the Si(111) surface, reconstructed (2×2) with adatoms and rest atoms and initially bare, after adsorbing 2.0 HCl per square nanometre (simulation cell with a 1.53 nm² cross-section parallel to the surface) was studied in RPBE//r²SCAN+rVV10 (remark: a rebuilt layer, which a real surface needn't reach; r2SCAN+rVV10 missed its lab check on level shifts), where its change in vacuum level on surface modification, aligned to the potential in the slab interior equals 0.26 eV.
Within HSE06//r²SCAN+rVV10, initially bare Ge(100), with buckled dimers (p(2×2)), after adsorbing 9.4 N per nm² (1.28 nm² cell) (remark: a rebuilt layer, which a real surface needn't reach; r2SCAN+rVV10 missed its lab check on level shifts) is found to have a change in vacuum level on surface modification, aligned to the potential in the slab interior of -0.11 eV.
initially bare GaN(10-10) with 2.0 N per nm² removed and 3 F put in place of each (simulation cell with a 0.99 nm² cross-section parallel to the surface) was studied in HSE06//r²SCAN+rVV10, where its change in vacuum level on surface modification, aligned to the potential in the slab interior equals 2.60 eV.